[PBEsol+D3(BJ)] Ge₃Si₃N₈ in P6̄: computed direct band gap = 3.255 eV
[MACE-MPA-0+D3(BJ) (machine-learned potential)] GaAl₃O₆ in R3̄, biaxial ε∥ = -1%, (0001) plane: V/N = 9 Å^3/atom
[MACE-MPA-0 (machine-learned potential)] YLaAl₂O₆ in R3: V/N = 12 Å^3/atom
[DFT (PBE)] CuCo₄AlSe₈ in F4̄3m, ε_[111] = -1%, uniaxial: unit-cell parameter a = 10.12 Å, ρ_calc = 6.135 g/cc, mean nearest-neighbour distance = 2.391 Å, distance from cobalt to the closest atom in its first coordination shell = 2.360 Å, longest Co–X distance (X = first-shell neighbor) = 2.436 Å, average lateral strain = 0.277 %